DFT results

compound	system	functional	remark	result
amorphous SiO2 with 4.1 OH per nm²	O atom (in C2H7O2Si; bonded to C and Si; accepting an H bond from O) of the adsorbed product of the step O-SiMe(OMe)2* + H2O → O-SiMe(OH)(OMe)* + MeOH (earlier: SiMe(OMe)3 binds at O-H and loses OMe as MeOH), coverage 0.69 per nm²	PBEsol ΔSCF on r²SCAN+rVV10 geometries	its lab check passed, but had no case like this; one small patch, and a learned potential made the glass; the surface is metastable, as it has a lower form; the product may have lower forms	O 1s core-level binding energy (CLBE, from the surface's pre-adsorption vacuum level, aligned to one measured peak) 538.31 eV; EB(O 1s) − EB(substrate O 1s) 0.15 eV
hydroxyl-terminated monoclinic HfO2 (-111) (terminal OH: 2.3 nm⁻², bridging OH: 2.3 nm⁻², H2O: 2.3 nm⁻²)	surface O atom (bonded to 2 H and Hf; donating an H bond to Cl; 0.2 Å above the adsorbate-free surface's top heavy atom; one of 2 alike) beside reacted SiCl4 (split into Cl3Si (on Hf and O) and Cl (with no bond to the surface)), at a coverage of 0.76/nm²	r²SCAN ΔSCF on r²SCAN+rVV10 geometries	its lab check passed, but had no case like this; other products may be lower	O 1s core-level binding energy (CLBE, from the surface's pre-adsorption vacuum level, aligned to one measured peak) 537.90 eV; EB(O 1s) − EB(substrate O 1s) 3.16 eV; initial-state contribution to the O 1s core-level shift relative to the substrate peak 1.54 eV; core-hole screening contribution to the O 1s BE shift relative to the substrate signal 1.62 eV
chlorinated α-Al2O3(0001) surface with 5.1 nm⁻² terminal Cl and 5.1 nm⁻² bridging OH	O atom (in C9H21O3Ti; bonded to C and Ti, and to Al of the surface; one of 2 alike) of the adsorbed product of the step O-H* + Ti(OiPr)4 → O-Ti(OiPr)3* + iPrOH, at a coverage of 0.73/nm²	PBEsol ΔSCF on r²SCAN+rVV10 geometries	its lab check passed, but had no case like this; the product may have lower forms	O 1s core-level binding energy (CLBE, from the surface's pre-adsorption vacuum level, aligned to one measured peak) 538.70 eV; EB(O 1s) − EB(substrate O 1s) 0.65 eV
hydroxyl-terminated monoclinic ZrO2 (-111) (terminal OH: 2.3 nm⁻², bridging OH: 2.3 nm⁻², H2O: 2.3 nm⁻²)	surface O atom (bonded to H and Zr, and to Zn of the adsorbate; level with the adsorbate-free surface's top heavy atom) beside the adsorbed product of the step O-H* + ZnEt2 → O-ZnEt* + C2H6, at a coverage of 0.75/nm²	HSE06 ΔSCF on r²SCAN+rVV10 geometries	its lab check passed, but had no case like this; the product may have lower forms	O 1s core-level binding energy (CLBE, from the surface's pre-adsorption vacuum level, aligned to one measured peak) 535.88 eV; EB(O 1s) − EB(substrate O 1s) 1.38 eV
hydroxylated hexagonal (wurtzite) ZnO(10-10) with terminal OH at 3.0, bridging OH at 3.0 and H2O at 3.0 per nm²	surface O atom (bonded to H and Zn, and to Ga of the adsorbate; donating an H bond to O; level with the adsorbate-free surface's top heavy atom) beside the adsorbed product of the step O-H* + GaMe3 → O-GaMe2* + CH4, at a coverage of 0.75/nm²	r²SCAN ΔSCF on r²SCAN+rVV10 geometries	its lab check passed, but had no case like this; the product may have lower forms	O 1s core-level binding energy (CLBE, from the surface's pre-adsorption vacuum level, aligned to one measured peak) 535.94 eV; EB(O 1s) − EB(substrate O 1s) 0.99 eV; initial-state contribution to the O 1s core-level shift relative to the substrate peak -0.09 eV; core-hole screening contribution to the O 1s BE shift relative to the substrate signal 1.08 eV